Formula, Space group, Method, Volume [Å³ per atom]
Pd5Cu4Be9, "P4/mmm, No. 123", r2SCAN, 10.5
Ni2Pd4AgAu3, "Pmma, No. 51", r²SCAN+rVV10, 14.8
Ni24Ge7S6, "P1, No. 1", r²SCAN+rVV10, 13.1
SrZrB2S6, R-3, r2SCAN, 22.7